Within mBEEF, Mn₂FeGa in Fm-3m is found to have a density of states N(E) averaged over approximately E_F ± 0.4 eV of 0.660 states/eV per atom, a spin polarization P close to the Fermi level of 24.82 % and a maximum atom-resolved spin moment of 3.193 μB. Sc-site Mg (Mg_Sc) (site 2 of 3) in LaSc₃Zn₄ in P4/mmm (1 out of 12) was studied in r²SCAN, where its density of states N(E) averaged over approximately E_F ± 0.4 eV equals 0.789 states/eV per atom. Ir substituting for Co in ScHfRuCo in F-43m (1 in 8) was studied in PBEsol, where its density of states N(E) averaged over approximately E_F ± 0.4 eV equals 0.457 states/eV per atom, its spin polarization P close to the Fermi level equals 7.02 % and its maximum atom-resolved spin moment equals 0.203 μB. Within BLYP, N substituting for C (next to 1 Al and 3 W) in WAlC2 in P3m1 (1 in 18) is found to have a density of states N(E) averaged over approximately E_F ± 0.4 eV of 0.389 states/eV per atom. Within r2SCAN+SOC, a neutral La antisite on the Pd site (La_Pd) (5-fold site) in La₂Pd₃AlSi₄ in P-4m2 (30-atom host supercell) is found to have a density of states N(E) averaged over approximately E_F ± 0.4 eV of 0.384 states/eV per atom. Y substituting for Zr in ZrTiIr in C2/m (1 in 12) was studied in HSE12, where its density of states N(E) averaged over approximately E_F ± 0.4 eV equals 0.502 states/eV per atom. TaNi₄P₂ in P4₂/mnm was studied in HSE06, where its density of states N(E) averaged over approximately E_F ± 0.4 eV equals 0.415 states/eV per atom. Within HSE12s, a neutral vacancy on the Hf sublattice (V_Hf) in HfTa₂MoC₄ in I-4m2 (32-atom host supercell) is found to have a density of states N(E) averaged over approximately E_F ± 0.4 eV of 0.195 states/eV per atom.